With r2SCAN+U, we obtain for MnRhZrO5 in Pbam a crystallographic density D_x of 6.35 g/cm³, an energy relative to competing phases of 124 meV per atom and an electronic density of states at the Fermi level N(E_F) of 0.24 per eV per atom.
With r2SCAN+U, we obtain for ZnNi₂GeO₅ in Imma, orthorhombic a maximum on-site magnetic moment of 1.68 Bohr magnetons, a magnetisation μ_0M of 0.13 T and an E(lowest non-FM order) − E(FM) of -57 meV per magnetic atom.
Calculations on Mg₂WSe₅ in P2₁/c, monoclinic with r2SCAN+rVV10 yield a ΔE_f of -0.89 eV per atom.
Calculations on La₈Fe₄Ti₄SiAs₃N₁₂ in Pm, monoclinic with r2SCAN (remark: the magnetic order is undecided) yield a maximum on-site magnetic moment of 2.90 Bohr magnetons, a magnetisation μ_0M of 0.02 T, an unsigned degree of spin polarisation at E_F of 44 % and an E(lowest non-FM order) − E(FM) of -196.1 meV per magnetic atom.
Calculations on CaBi₂SnO₈ in C2/m, monoclinic with r2SCAN yield a total magnetic moment per atom of 0.00 Bohr magnetons per atom.
Calculations on Ag₂Ga in P3̄m1, trigonal (no spin) with r2SCAN+rVV10 yield a ΔE_f of 0.01 eV per atom.
With AFQMC on cohesion (with the RPA's size correction), we obtain for Y₂SnSe₄ in C2/m, monoclinic an E_coh (AFQMC) of 4.89 eV per atom and a correlation share of E_coh of 34 %.
With r2SCAN, we obtain for a (001)-oriented silver tetraiodozincate surface in I4̄, tetragonal a surface energy σ of 0.12 J/m².